ordered RhIn$_{0.25}$Al$_{0.75}$ (space group P4/mmm), -3% biaxial (001) strain at constant perpendicular cell length
functional: r2SCAN
density of states within about 0.2 eV of the Fermi energy: 0.281 states/eV per atom
strain energy E$_{s}$: 37.20 meV atom⁻¹
direction-averaged in-plane stress σ$_{ip}$ (positive for tension): -14.97 GPa

α-MnMoO4-type chromium orthovanadate, at 4.5 GPa
functional: PBEsol+SOC
magnetic moment per atom: 0.50 μ_B/atom

SnPb2Se3 (space group P-3m1)
functional: r2SCAN
atomic volume: 28.8 A^3/atom

AgHfSiAs (space group P4/nmm)
functional: PBEsol
density of states within about 0.2 eV of the Fermi energy: 0.214 states/eV per atom

NaCl-type mercury(II) oxide
functional: RPA@r²SCAN
remark: doubtful: it includes the strain energy of another functional's geometry
relative total energy (Pnma phase taken as zero): 127.4 meV atom⁻¹

Bi$_{2}$Ba$_{2}$O$_{5}$ (space group P2$_{1}$/c), at 1.5 GPa
functional: N12
calculated minimum direct band gap: 2.120 eV

Sc$_{3}$Y$_{3}$C$_{2}$ (space group C2/m), C2/m configuration, 50% heteroatomic pairs
functional: r2SCAN
density of states within about 0.2 eV of the Fermi energy: 0.991 states/eV per atom
energy relative to the C2 ordering: -8.053 meV atom⁻¹

AlGa3S4Br4 (space group Cm)
functional: r2SCAN
remark: doubtful
directionally averaged hole effective mass (harmonic mean): 1.275 mₑ